Relaxed structures from a DFT study of the reaction Al-O-H* + Zr(NMe2)4 → Al-O-Zr(NMe2)3* + HNMe2 (next cycle's ligand exchange; following O-H* + AlMe3 → O-AlMe2* + CH4 and then O-AlMe2* + H2O → O-AlMe(OH)* + CH4 and then O-AlMe(OH)* + H2O → O-Al(OH)2* + CH4; the grafted Al is bonded to one O and one OH of the surface) on α-cristobalite SiO2(101) with 4.9 single silanols per nm²

They can include metastable forms, forms that only their symmetry keeps from distorting, and reference structures, such as a clean host or a free molecule. Many lattices were held, and may come from another functional. Learned potentials proposed many of the starting structures, and made any amorphous part.

A slab (1 Al, 8 C, 41 H, 4 N, 66 O, 32 Si and 1 Zr atoms), relaxed in r2SCAN+rVV10 with the first 40 atoms held:
153
Lattice="12.8567 0 0 -2.0524 12.6918 0 0 0 27.5" pbc="T T F"
H 7.08 2.814 6
H 3.353 5.987 6
H -0.375 9.16 6
H 8.755 12.333 6
H 1.73 0.184 6.474
H 10.859 3.357 6.474
H 7.132 6.53 6.474
H 3.405 9.703 6.474
O 5.86 1.102 7.332
O 2.133 4.275 7.332
O 11.262 7.448 7.332
O 7.535 10.621 7.332
Si 6.589 2.542 7.355
Si 2.862 5.715 7.355
Si -0.866 8.888 7.355
Si 8.264 12.061 7.355
Si 2.254 0.294 7.843
O 9.266 0.518 7.774
Si 11.383 3.467 7.843
O 5.539 3.691 7.774
Si 7.656 6.64 7.843
O 1.812 6.864 7.774
Si 3.929 9.813 7.843
O 10.942 10.037 7.774
O 0 2.816 7.898
O 9.129 5.989 7.898
O 5.402 9.162 7.898
O 1.675 12.335 7.898
Si 5.232 0.017 8.345
O 2.383 1.84 8.29
Si 1.505 3.19 8.345
O 11.512 5.013 8.29
Si 10.634 6.363 8.345
O 7.785 8.186 8.29
Si 6.907 9.536 8.345
O 4.058 11.358 8.29
O 7.806 2.577 8.414
O 4.078 5.75 8.414
O 0.351 8.923 8.414
O 9.48 12.096 8.414
Si 9.111 1.723 8.847
O 10.41 2.681 8.866
Si 5.378 4.893 8.856
O 6.68 5.849 8.866
Si 1.649 8.065 8.854
O 2.955 9.019 8.868
Si 10.775 11.237 8.851
O -0.773 12.187 8.87
O 5.228 0.629 9.845
O 1.553 3.834 9.82
O 10.667 7.017 9.818
O 6.926 10.156 9.837
O 1.447 7.479 10.346
O 10.509 10.665 10.337
O 8.959 1.151 10.351
O 5.195 4.324 10.359
O 0.159 2.113 11.227
O 9.173 5.35 11.187
Si 9.98 6.752 11.245
Si 4.582 0.398 11.31
Si 0.897 3.557 11.26
O 5.45 8.537 11.296
Si 6.265 9.935 11.288
O 1.748 11.674 11.319
O -0.169 4.735 11.572
O 8.966 7.957 11.592
O 5.287 11.174 11.62
O 3.595 1.623 11.674
Si 9.462 1.398 11.871
Si 5.669 4.537 11.895
Si 1.911 7.676 11.886
Si 11.056 10.822 11.852
O -0.344 10.152 11.958
O 7.145 3.925 12.141
O 3.385 7.056 12.12
O 10.924 0.784 12.156
O 9.557 2.966 12.24
Si 8.689 4.322 12.349
O 5.787 6.108 12.268
O 2.028 9.23 12.293
O -1.647 12.375 12.272
O 5.776 0.421 12.414
Si 12.491 1.095 12.382
O 2.039 3.616 12.397
O 11.13 6.722 12.382
Si 4.916 7.463 12.396
O 7.43 9.945 12.416
Si 1.156 10.598 12.393
Si -0.399 5.857 12.716
Si 5.087 12.323 12.74
O 8.402 0.633 12.821
Si 3.357 2.761 12.817
O 0.858 6.867 12.817
Si 8.747 9.064 12.753
O 10.026 10.051 12.846
O 4.635 3.761 12.859
O -0.101 1.785 13.837
O 8.93 5.032 13.802
O 5.072 8.109 13.888
O 1.192 11.191 13.859
H 0.822 1.768 14.145
H 9.841 4.975 14.13
O -0.745 5.11 14.129
H 8.697 7.404 14.25
H 5.982 8.162 14.214
O 8.409 8.323 14.166
O 4.869 11.687 14.229
O 2.996 2.128 14.252
H -0.377 4.224 14.252
H -0.728 8.998 14.627
H 3.65 1.535 14.725
H 5.662 11.385 14.681
H 3.029 5.963 14.853
H 11.413 7.408 14.932
H 5.536 0.569 15.167
H 3.575 9.678 15.27
H 1.345 6.129 15.38
C -1.166 8.362 15.401
Al 1.932 11.525 15.374
O 4.634 0.443 15.473
H -0.964 11.025 15.539
C 2.373 6.041 15.736
H 10.759 8.839 15.742
O 2.926 10.099 15.848
H 2.471 5.09 16.287
H 4.802 6.923 16.269
N -0.237 8.144 16.483
C -0.685 11.412 16.52
H -0.949 12.481 16.546
N 2.72 7.173 16.571
H -0.791 6.132 16.825
N 0.744 11.213 16.773
Zr 1.581 8.843 17.04
C 4.067 7.028 17.084
H -1.298 10.902 17.276
C -0.644 7.074 17.374
H 4.164 6.137 17.726
H 4.363 7.895 17.686
H 2.934 0.323 17.903
H 11.281 7.31 17.912
C 1.113 11.944 17.996
H 0.134 6.878 18.129
H 2.185 11.858 18.194
H 3.754 9.859 18.679
H 0.578 11.549 18.869
N 1.843 9.061 19.065
C 3.11 9.584 19.524
H -0.017 8.424 19.807
H 3.665 8.856 20.138
H 2.975 10.495 20.131
C 0.956 8.771 20.166
H 1.366 7.997 20.836
H 0.778 9.668 20.782

A slab (1 Al, 8 C, 41 H, 4 N, 66 O, 32 Si and 1 Zr atoms), relaxed in r2SCAN+rVV10 with the first 40 atoms held:
153
Lattice="12.8567 0 0 -2.0524 12.6918 0 0 0 27.5" pbc="T T F"
H 7.08 2.814 6
H 3.353 5.987 6
H -0.375 9.16 6
H 8.755 12.333 6
H 1.73 0.184 6.474
H 10.859 3.357 6.474
H 7.132 6.53 6.474
H 3.405 9.703 6.474
O 5.86 1.102 7.332
O 2.133 4.275 7.332
O 11.262 7.448 7.332
O 7.535 10.621 7.332
Si 6.589 2.542 7.355
Si 2.862 5.715 7.355
Si -0.866 8.888 7.355
Si 8.264 12.061 7.355
Si 2.254 0.294 7.843
O 9.266 0.518 7.774
Si 11.383 3.467 7.843
O 5.539 3.691 7.774
Si 7.656 6.64 7.843
O 1.812 6.864 7.774
Si 3.929 9.813 7.843
O 10.942 10.037 7.774
O 0 2.816 7.898
O 9.129 5.989 7.898
O 5.402 9.162 7.898
O 1.675 12.335 7.898
Si 5.232 0.017 8.345
O 2.383 1.84 8.29
Si 1.505 3.19 8.345
O 11.512 5.013 8.29
Si 10.634 6.363 8.345
O 7.785 8.186 8.29
Si 6.907 9.536 8.345
O 4.058 11.358 8.29
O 7.806 2.577 8.414
O 4.078 5.75 8.414
O 0.351 8.923 8.414
O 9.48 12.096 8.414
Si 5.376 4.89 8.85
Si 9.11 1.721 8.853
O 10.409 2.68 8.865
O 6.679 5.847 8.866
Si 1.651 8.067 8.855
O 2.956 9.019 8.866
Si 10.773 11.237 8.851
O -0.774 12.185 8.868
O 5.234 0.626 9.847
O 1.555 3.839 9.813
O 10.681 6.998 9.826
O 6.923 10.176 9.829
O 5.178 4.291 10.338
O 10.494 10.667 10.335
O 8.95 1.157 10.357
O 1.466 7.505 10.361
O 0.166 2.093 11.206
Si 0.897 3.539 11.246
O 9.199 5.31 11.186
O 5.475 8.509 11.234
Si 4.609 0.372 11.321
Si 10.004 6.714 11.255
Si 6.275 9.921 11.282
O 1.767 11.649 11.297
O -0.173 4.71 11.563
O 8.988 7.914 11.605
O 3.612 1.591 11.702
O 5.274 11.118 11.673
Si 11.047 10.816 11.847
Si 9.439 1.368 11.888
Si 5.667 4.507 11.864
Si 1.918 7.694 11.905
O -0.349 10.151 11.926
O 10.917 0.772 12.14
O 7.141 3.892 12.098
O 5.792 6.08 12.208
O 3.397 7.085 12.158
O 9.546 2.936 12.28
Si 8.679 4.292 12.341
Si 4.955 7.451 12.344
O -1.657 12.366 12.279
O 5.79 0.37 12.431
Si 12.48 1.088 12.367
O 2.047 3.608 12.372
O 11.149 6.678 12.4
O 1.996 9.236 12.364
O 7.445 9.89 12.399
Si 1.134 10.621 12.393
Si -0.372 5.82 12.721
O 8.391 0.595 12.832
Si 3.356 2.753 12.811
O 0.883 6.837 12.819
Si 8.765 9.032 12.756
O 10.035 10.029 12.844
Si 5.091 12.255 12.821
O 4.635 3.756 12.851
O -0.111 1.807 13.812
O 8.869 5.028 13.795
O 5.167 8.077 13.836
O 1.101 11.298 13.827
H 0.811 1.786 14.124
O -0.642 5.057 14.143
H 6.07 8.315 14.093
H -0.398 4.12 14.173
H 9.76 4.955 14.165
H 8.659 7.347 14.214
O 8.448 8.29 14.175
O 2.976 2.18 14.266
O 5.018 11.673 14.318
H -0.573 9.02 14.533
H 3.646 1.594 14.74
H 4.393 10.991 14.654
H -1.111 7.37 14.886
H 1.885 6.182 15.034
H 3.494 5.417 15.129
H 3.67 7.787 15.112
H 5.543 0.687 15.171
C -0.859 8.337 15.337
Al 1.948 11.627 15.296
O 4.625 0.556 15.427
O 3.044 10.287 15.622
H -0.931 10.958 15.644
C 2.768 6.047 15.658
H 11.075 8.722 15.798
N 3.35 7.362 15.988
H 5.282 6.524 16.3
N 0.207 8.193 16.303
H 2.477 5.536 16.579
C -0.622 11.342 16.616
H -0.183 6.155 16.715
H -0.959 12.388 16.686
C 4.574 7.2 16.794
Zr 1.955 9.123 16.79
N 0.831 11.254 16.77
H 5.055 8.171 16.933
C -0.049 7.113 17.237
H -1.146 10.772 17.396
H 4.313 6.793 17.773
H 2.951 0.34 17.939
H 0.801 6.978 17.926
H -0.943 7.293 17.856
C 1.233 11.985 17.982
H 4.227 10.225 18.133
H 2.321 11.995 18.087
N 2.559 9.088 18.752
H 0.807 11.525 18.885
C 3.794 9.796 19.044
H 4.549 9.131 19.492
H 1.003 8.089 19.759
H 3.625 10.624 19.751
C 1.964 8.567 19.963
H 2.615 7.826 20.453
H 1.785 9.371 20.693

A slab (1 Al, 8 C, 41 H, 4 N, 66 O, 32 Si and 1 Zr atoms), relaxed in r2SCAN+rVV10 with the first 40 atoms held:
153
Lattice="12.8567 0 0 -2.0524 12.6918 0 0 0 27.5" pbc="T T F"
H 7.08 2.814 6
H 3.353 5.987 6
H -0.375 9.16 6
H 8.755 12.333 6
H 1.73 0.184 6.474
H 10.859 3.357 6.474
H 7.132 6.53 6.474
H 3.405 9.703 6.474
O 5.86 1.102 7.332
O 2.133 4.275 7.332
O 11.262 7.448 7.332
O 7.535 10.621 7.332
Si 6.589 2.542 7.355
Si 2.862 5.715 7.355
Si -0.866 8.888 7.355
Si 8.264 12.061 7.355
Si 2.254 0.294 7.843
O 9.266 0.518 7.774
Si 11.383 3.467 7.843
O 5.539 3.691 7.774
Si 7.656 6.64 7.843
O 1.812 6.864 7.774
Si 3.929 9.813 7.843
O 10.942 10.037 7.774
O 0 2.816 7.898
O 9.129 5.989 7.898
O 5.402 9.162 7.898
O 1.675 12.335 7.898
Si 5.232 0.017 8.345
O 2.383 1.84 8.29
Si 1.505 3.19 8.345
O 11.512 5.013 8.29
Si 10.634 6.363 8.345
O 7.785 8.186 8.29
Si 6.907 9.536 8.345
O 4.058 11.358 8.29
O 7.806 2.577 8.414
O 4.078 5.75 8.414
O 0.351 8.923 8.414
O 9.48 12.096 8.414
Si 1.647 8.061 8.849
Si 9.109 1.721 8.851
O 10.408 2.678 8.867
Si 5.375 4.894 8.86
O 6.682 5.845 8.866
O 2.952 9.017 8.866
Si 10.784 11.239 8.855
O -0.775 12.2 8.863
O 5.227 0.666 9.827
O 1.528 3.873 9.798
O 10.623 7 9.832
O 6.958 10.144 9.833
O 1.421 7.443 10.321
O 8.946 1.143 10.356
O 5.173 4.351 10.372
O 10.625 10.669 10.358
O 0.075 2.22 11.211
Si 0.847 3.645 11.232
Si 4.557 0.457 11.28
O 9.149 5.417 11.32
Si 9.967 6.817 11.294
O 5.439 8.548 11.305
Si 6.274 9.929 11.27
O 1.738 11.732 11.296
O 5.279 11.192 11.505
O 3.57 1.683 11.634
O -0.19 4.839 11.555
O 8.986 8.058 11.628
Si 1.917 7.679 11.843
Si 9.428 1.4 11.882
Si 5.644 4.573 11.91
Si -1.743 10.916 11.887
O 7.103 3.922 12.142
O 3.379 7.034 12.065
O 2.073 9.249 12.15
O 10.898 0.811 12.18
O 9.499 2.969 12.233
O -0.291 10.285 12.175
O -1.623 12.495 12.215
O 2.015 3.694 12.342
O 5.775 6.134 12.305
O 5.777 0.491 12.372
Si 12.458 1.177 12.364
Si 8.639 4.329 12.411
O 11.142 6.812 12.407
Si 4.89 7.487 12.417
O 7.406 9.982 12.424
Si 1.275 10.635 12.42
Si 5.055 12.311 12.634
Si -0.398 5.934 12.735
O 8.372 0.596 12.828
Si 3.309 2.817 12.771
O 0.872 6.933 12.833
Si 8.777 9.178 12.79
O 10.023 10.202 12.844
O 4.598 3.796 12.879
O -0.114 1.865 13.821
O 8.786 4.909 13.919
O 5.096 8.11 13.892
O 1.638 11.178 13.865
O 4.703 11.516 14.045
H 0.826 1.876 14.077
O -0.689 5.167 14.143
O 2.919 2.094 14.154
H -0.463 4.228 14.179
H 9.672 5.154 14.215
O 8.648 8.526 14.266
H 5.22 10.729 14.27
H 7.869 7.986 14.432
H 4.442 8.66 14.393
H 5.472 0.977 14.56
H 3.242 2.331 15.092
Al 2.84 11.337 15.105
O 5.178 0.431 15.297
O 3.655 9.794 15.459
H 2.439 0.019 15.713
H 3.666 4.621 15.728
H 7.556 0.57 16.044
H 8.124 2.239 16.239
H 1.551 3.551 16.186
H 3.289 9.255 16.162
H -0.13 11.094 16.16
H 5.177 3.882 16.282
C 4.122 4.026 16.535
C 0.448 11.96 16.51
N 3.443 2.736 16.68
C 7.742 1.356 16.776
N 1.853 11.611 16.784
H 1.493 1.991 17.019
C 2.03 2.944 16.972
Zr 4.597 1.065 17.296
H 8.543 1.014 17.449
H -0.05 12.338 17.42
N 6.535 1.673 17.515
H 4.066 4.621 17.458
H 1.452 9.643 17.487
C 1.9 10.59 17.83
H 1.882 3.469 17.926
H 7.149 3.627 18.054
H 2.934 10.397 18.129
C 6.785 2.696 18.516
H 1.349 10.91 18.722
H 5.871 2.93 19.073
H 2.123 1.375 19.243
H 7.544 2.37 19.245
N 4.148 0.789 19.311
H 6.078 0.099 19.778
C 2.85 0.937 19.934
C 5.097 0.221 20.247
H 0.389 12.663 20.281
H 2.72 11.924 20.616
H 2.9 1.595 20.816
H 5.225 0.865 21.132

A slab (1 Al, 8 C, 41 H, 4 N, 66 O, 32 Si and 1 Zr atoms), relaxed in r2SCAN+rVV10 with the first 40 atoms held:
153
Lattice="12.8567 0 0 -2.0524 12.6918 0 0 0 27.5" pbc="T T F"
H 7.08 2.814 6
H 3.353 5.987 6
H -0.375 9.16 6
H 8.755 12.333 6
H 1.73 0.184 6.474
H 10.859 3.357 6.474
H 7.132 6.53 6.474
H 3.405 9.703 6.474
O 5.86 1.102 7.332
O 2.133 4.275 7.332
O 11.262 7.448 7.332
O 7.535 10.621 7.332
Si 6.589 2.542 7.355
Si 2.862 5.715 7.355
Si -0.866 8.888 7.355
Si 8.264 12.061 7.355
Si 2.254 0.294 7.843
O 9.266 0.518 7.774
Si 11.383 3.467 7.843
O 5.539 3.691 7.774
Si 7.656 6.64 7.843
O 1.812 6.864 7.774
Si 3.929 9.813 7.843
O 10.942 10.037 7.774
O 0 2.816 7.898
O 9.129 5.989 7.898
O 5.402 9.162 7.898
O 1.675 12.335 7.898
Si 5.232 0.017 8.345
O 2.383 1.84 8.29
Si 1.505 3.19 8.345
O 11.512 5.013 8.29
Si 10.634 6.363 8.345
O 7.785 8.186 8.29
Si 6.907 9.536 8.345
O 4.058 11.358 8.29
O 7.806 2.577 8.414
O 4.078 5.75 8.414
O 0.351 8.923 8.414
O 9.48 12.096 8.414
Si 9.109 1.72 8.85
Si 1.645 8.062 8.846
Si 10.778 11.239 8.846
O 10.409 2.678 8.865
Si 5.377 4.894 8.859
O 6.683 5.846 8.865
O 2.953 9.014 8.868
O -0.773 12.19 8.867
O 5.274 0.658 9.828
O 1.555 3.827 9.827
O 10.664 7.008 9.824
O 6.922 10.142 9.845
O 8.953 1.133 10.348
O 1.399 7.445 10.317
O 10.545 10.664 10.335
O 5.185 4.35 10.37
O 0.154 2.106 11.219
O 9.243 5.327 11.239
O 1.842 11.626 11.215
Si 4.642 0.366 11.283
Si 0.913 3.536 11.271
Si 10.026 6.743 11.278
O 5.523 8.467 11.319
Si 6.321 9.875 11.318
O -0.13 4.712 11.636
O 3.609 1.549 11.662
O 9.012 7.94 11.652
O 5.309 11.08 11.701
Si 1.946 7.621 11.826
Si -1.729 10.829 11.835
Si 9.466 1.355 11.868
Si 5.693 4.523 11.901
O -0.264 10.169 11.925
O 3.413 6.966 11.961
O 10.934 0.73 12.115
O 7.169 3.895 12.078
O 9.573 2.92 12.242
O 2.11 9.18 12.205
Si 1.263 10.56 12.301
O -1.585 12.386 12.253
O 5.82 0.404 12.396
Si 12.49 1.071 12.357
O 2.068 3.542 12.405
Si 8.707 4.281 12.36
O 5.794 6.069 12.364
O 11.205 6.733 12.385
Si 4.902 7.422 12.402
O 7.504 9.905 12.421
O 8.421 0.581 12.827
Si 3.399 2.701 12.782
O 4.673 3.692 12.847
Si -0.346 5.861 12.759
O 0.932 6.851 12.83
Si 8.846 9.075 12.801
O 10.118 10.072 12.843
Si 5.105 12.271 12.772
O -0.137 1.75 13.828
O 8.849 4.935 13.841
O 1.403 11.184 13.755
O 4.98 8.062 13.885
H 0.785 1.757 14.131
O 3.047 2.056 14.234
H 9.745 5.088 14.169
O -0.663 5.166 14.2
H -0.416 4.237 14.286
O 8.743 8.434 14.284
H 4.263 8.601 14.279
O 4.827 11.686 14.272
H 8.119 7.712 14.407
H 5.218 10.843 14.528
H 3.656 1.44 14.668
Al 2.155 10.988 15.278
O 3.239 9.628 15.43
H -0.966 10.582 15.489
H -0.434 12.262 15.472
H 5.665 0.139 15.652
O 2.708 12.578 15.866
H 1.4 2.859 16.13
H 3.048 8.946 16.077
C -0.521 11.374 16.106
H 3.665 3.67 16.58
N 0.803 10.98 16.628
H 0.381 8.896 16.807
H 0.824 1.371 16.901
H -1.217 11.585 16.931
C 1.424 2.273 17.062
N 2.784 1.947 17.429
C 0.666 9.756 17.429
C 3.602 3.142 17.544
H 4.564 11.632 17.516
Zr 3.608 0.121 17.833
H 0.925 2.87 17.841
H 4.622 2.888 17.851
H 1.609 9.521 17.935
H 7.51 0.345 18.133
H -0.097 9.885 18.204
H 3.192 3.846 18.286
C 4.669 12.305 18.373
N 5.467 0.257 18.683
H 0.809 0.552 19.171
H 5.036 11.705 19.222
N 0.538 12.182 19.531
H 6.285 1.911 19.728
C 5.557 1.095 19.862
H -1.485 11.633 19.88
C -0.826 12.519 19.876
H 4.585 1.551 20.088
H 2.138 11.024 20.249
H 0.538 10.305 20.532
C 1.096 11.256 20.493
H 5.862 0.52 20.751
H 1.164 0.274 20.882
H 1.076 11.676 21.512

A slab (1 Al, 8 C, 41 H, 4 N, 66 O, 32 Si and 1 Zr atoms), relaxed in r2SCAN+rVV10 with the first 40 atoms held:
153
Lattice="12.8567 0 0 -2.0524 12.6918 0 0 0 27.5" pbc="T T F"
H 7.08 2.814 6
H 3.353 5.987 6
H -0.375 9.16 6
H 8.755 12.333 6
H 1.73 0.184 6.474
H 10.859 3.357 6.474
H 7.132 6.53 6.474
H 3.405 9.703 6.474
O 5.86 1.102 7.332
O 2.133 4.275 7.332
O 11.262 7.448 7.332
O 7.535 10.621 7.332
Si 6.589 2.542 7.355
Si 2.862 5.715 7.355
Si -0.866 8.888 7.355
Si 8.264 12.061 7.355
Si 2.254 0.294 7.843
O 9.266 0.518 7.774
Si 11.383 3.467 7.843
O 5.539 3.691 7.774
Si 7.656 6.64 7.843
O 1.812 6.864 7.774
Si 3.929 9.813 7.843
O 10.942 10.037 7.774
O 0 2.816 7.898
O 9.129 5.989 7.898
O 5.402 9.162 7.898
O 1.675 12.335 7.898
Si 5.232 0.017 8.345
O 2.383 1.84 8.29
Si 1.505 3.19 8.345
O 11.512 5.013 8.29
Si 10.634 6.363 8.345
O 7.785 8.186 8.29
Si 6.907 9.536 8.345
O 4.058 11.358 8.29
O 7.806 2.577 8.414
O 4.078 5.75 8.414
O 0.351 8.923 8.414
O 9.48 12.096 8.414
Si 1.647 8.062 8.849
Si 9.109 1.721 8.85
O 10.408 2.677 8.866
Si 5.377 4.894 8.857
O 6.681 5.847 8.865
O 2.952 9.017 8.867
Si 10.783 11.238 8.853
O -0.774 12.198 8.864
O 5.242 0.673 9.819
O 1.54 3.85 9.814
O 10.638 7.006 9.827
O 6.925 10.152 9.837
O 1.418 7.448 10.322
O 8.946 1.135 10.351
O 5.184 4.337 10.363
O 10.608 10.666 10.352
O 0.098 2.185 11.224
Si 4.581 0.437 11.268
Si 0.867 3.61 11.252
O 9.183 5.392 11.292
Si 9.988 6.798 11.288
O 5.466 8.527 11.323
Si 6.286 9.918 11.296
O 1.787 11.698 11.273
O 3.571 1.644 11.623
O -0.164 4.806 11.583
O 8.996 8.024 11.633
O 5.278 11.154 11.613
Si 1.937 7.661 11.839
Si 9.45 1.386 11.871
Si 5.673 4.545 11.897
Si -1.727 10.885 11.873
O 3.399 7.005 12.025
O 7.137 3.902 12.118
O -0.267 10.249 12.1
O 10.914 0.773 12.15
O 9.541 2.954 12.221
O 2.104 9.227 12.172
O -1.602 12.458 12.229
O 5.795 6.103 12.302
O 5.794 0.507 12.355
Si 12.47 1.136 12.367
O 2.023 3.64 12.382
Si 8.673 4.31 12.39
O 11.166 6.796 12.396
Si 4.904 7.451 12.413
O 7.448 9.97 12.417
Si 1.288 10.612 12.39
Si -0.378 5.92 12.744
Si 5.061 12.335 12.678
O 8.395 0.605 12.833
Si 3.338 2.78 12.761
O 0.898 6.912 12.832
Si 8.803 9.148 12.793
O 10.065 10.154 12.846
O 4.631 3.75 12.855
O -0.133 1.814 13.833
O 1.585 11.185 13.839
O 8.823 4.903 13.892
O 5.082 8.038 13.906
H 0.793 1.805 14.127
O 2.967 2.106 14.19
H -0.415 4.261 14.244
H 9.714 5.132 14.19
O -0.694 5.181 14.161
O 4.675 11.686 14.151
O 8.667 8.502 14.269
H 4.47 8.679 14.338
H 7.898 7.946 14.432
H 5.177 10.928 14.484
H 3.618 1.502 14.606
H 5.652 0.905 14.896
Al 2.727 11.344 15.13
O 4.915 0.475 15.339
O 3.66 9.852 15.413
H 6.556 2.41 15.729
H 2.337 0.069 15.894
H 7.968 1.34 15.919
H 3.676 4.166 16.044
H -0.236 11.085 16.003
H 3.333 9.251 16.085
C 7.273 2.008 16.455
H 1.608 2.858 16.496
C 0.324 11.869 16.529
H 7.859 2.873 16.799
N 1.718 11.459 16.793
C 4.052 3.825 17.021
H 5.142 3.786 16.974
H 1.19 9.431 17.163
N 3.503 2.529 17.379
C 2.058 2.581 17.463
H -0.204 12.079 17.472
Zr 4.618 0.829 17.577
N 6.618 1.35 17.574
C 1.676 10.283 17.663
H 1.638 1.616 17.765
H 3.78 4.586 17.768
H 2.684 9.985 17.961
H 1.731 3.326 18.205
H 8.396 0.453 18.311
C 7.577 1.115 18.638
H 1.111 10.492 18.579
H 8.039 2.058 18.969
H 7.096 0.66 19.504
H 3.725 11.404 19.48
N 4.354 0.266 19.55
H 2.902 1.711 20.02
C 3.023 11.872 20.179
C 3.434 0.879 20.488
H 2.35 11.084 20.554
H 2.688 0.158 20.86
H 3.611 12.228 21.04
H 3.966 1.275 21.368

A slab (1 Al, 8 C, 41 H, 4 N, 66 O, 32 Si and 1 Zr atoms), relaxed in r2SCAN+rVV10 with the first 40 atoms held:
153
Lattice="12.8567 0 0 -2.0524 12.6918 0 0 0 27.5" pbc="T T F"
H 7.08 2.814 6
H 3.353 5.987 6
H -0.375 9.16 6
H 8.755 12.333 6
H 1.73 0.184 6.474
H 10.859 3.357 6.474
H 7.132 6.53 6.474
H 3.405 9.703 6.474
O 5.86 1.102 7.332
O 2.133 4.275 7.332
O 11.262 7.448 7.332
O 7.535 10.621 7.332
Si 6.589 2.542 7.355
Si 2.862 5.715 7.355
Si -0.866 8.888 7.355
Si 8.264 12.061 7.355
Si 2.254 0.294 7.843
O 9.266 0.518 7.774
Si 11.383 3.467 7.843
O 5.539 3.691 7.774
Si 7.656 6.64 7.843
O 1.812 6.864 7.774
Si 3.929 9.813 7.843
O 10.942 10.037 7.774
O 0 2.816 7.898
O 9.129 5.989 7.898
O 5.402 9.162 7.898
O 1.675 12.335 7.898
Si 5.232 0.017 8.345
O 2.383 1.84 8.29
Si 1.505 3.19 8.345
O 11.512 5.013 8.29
Si 10.634 6.363 8.345
O 7.785 8.186 8.29
Si 6.907 9.536 8.345
O 4.058 11.358 8.29
O 7.806 2.577 8.414
O 4.078 5.75 8.414
O 0.351 8.923 8.414
O 9.48 12.096 8.414
Si 9.113 1.724 8.843
Si 1.648 8.066 8.846
Si 10.772 11.238 8.845
O 10.409 2.683 8.865
Si 5.375 4.89 8.859
O 6.68 5.844 8.867
O 2.956 9.016 8.869
O -0.772 12.184 8.869
O 1.558 3.849 9.812
O 10.656 7.003 9.83
O 6.95 10.128 9.845
O 5.27 0.621 9.855
O 8.974 1.137 10.34
O 1.419 7.475 10.33
O 10.486 10.664 10.324
O 5.171 4.314 10.358
O 0.211 2.086 11.193
O 9.204 5.341 11.239
O 1.846 11.58 11.241
Si 4.651 0.315 11.32
Si 0.938 3.531 11.26
Si 10.015 6.74 11.284
Si 6.343 9.882 11.316
O 5.564 8.466 11.352
O -0.137 4.679 11.633
O 5.343 11.111 11.634
O 3.628 1.495 11.733
O 9.017 7.945 11.679
Si 9.509 1.379 11.848
Si 1.95 7.634 11.846
O -0.296 10.112 11.804
Si -1.745 10.814 11.805
Si 5.681 4.471 11.89
O 3.423 6.995 11.987
O 10.973 0.755 12.109
O 7.163 3.849 12.055
O 9.6 2.945 12.221
O -1.567 12.364 12.224
Si 12.539 1.067 12.345
Si 8.689 4.275 12.349
O 5.78 6.023 12.332
O 2.058 9.175 12.311
Si 1.182 10.545 12.306
O 2.112 3.564 12.364
O 11.192 6.693 12.396
Si 4.934 7.405 12.408
O 7.521 9.939 12.427
O 5.816 0.298 12.462
Si -0.347 5.828 12.75
Si 5.172 12.264 12.749
O 8.454 0.613 12.8
Si 3.388 2.672 12.825
O 0.926 6.826 12.812
Si 8.849 9.091 12.815
O 4.684 3.647 12.865
O 10.132 10.07 12.855
O 1.122 11.209 13.745
O -0.069 1.754 13.803
O 8.799 4.913 13.84
O 5.045 8.081 13.868
H 0.856 1.765 14.107
O -0.62 5.15 14.208
H 9.687 5.094 14.173
O 2.941 2.104 14.269
H -0.381 4.218 14.293
O 8.716 8.475 14.309
O 5.133 11.599 14.253
H 3.356 5.634 14.426
H 8.023 7.82 14.439
H 4.47 7.766 14.62
H 6.007 11.342 14.57
H 3.365 1.376 14.784
H 0.95 8.46 14.795
H 4.017 10.528 14.981
H 1.876 6.354 15.063
H -0.659 9.085 15.137
C 2.861 5.977 15.348
Al 1.714 11.149 15.346
O 3.226 10.237 15.479
C 0.279 8.759 15.61
H 5.48 5.975 15.706
O 3.77 0.098 15.907
H 2.718 5.087 15.979
N 3.647 6.994 16.036
H 0.05 7.875 16.224
N 0.892 9.824 16.426
C 4.894 6.41 16.53
H 4.238 0.405 16.683
H 5.514 7.17 17.014
Zr 2.874 8.688 17.001
H -0.952 10.664 17.072
H 4.582 11.408 17.147
H 4.698 5.606 17.256
C -0.034 10.226 17.489
H 1.357 6.024 17.579
H 6.102 10.697 17.721
C 5.033 10.829 17.954
H -0.315 9.363 18.103
N 4.369 9.549 18.114
H 0.433 10.971 18.138
C 1.209 6.513 18.546
N 1.889 7.791 18.599
H 0.121 6.616 18.704
H 4.98 11.425 18.879
H 6.033 8.615 19.033
C 4.962 8.804 19.211
H 1.579 5.826 19.325
H 4.464 7.839 19.342
C 1.682 8.425 19.884
H 2.18 9.399 19.922
H 0.614 8.582 20.107
H 4.885 9.357 20.161
H 2.089 7.808 20.704
